Compound; Symmetry; Case; Functional; Remark; Result
NiSbS; P213; (100) surface, slab: large; RPBE; -; "RPBE adsorption energy of COOH 0.16 eV; RPBE adsorption energy of HCOO -0.32 eV; E_ads(COOH) − E_ads(HCOO) (RPBE) 0.481 eV"
LiNi4Cu7; P-1; -; RPBE; −1.05 eV and −0.95 eV on other faces; RPBE adsorption energy of COOH -0.61 eV
Ni3Sn; P63/mmc; (10-10) surface; RPBE; -; "RPBE adsorption energy of COOH -0.39 eV; RPBE adsorption energy of HCOO -0.94 eV; E_ads(COOH) − E_ads(HCOO) (RPBE) 0.554 eV"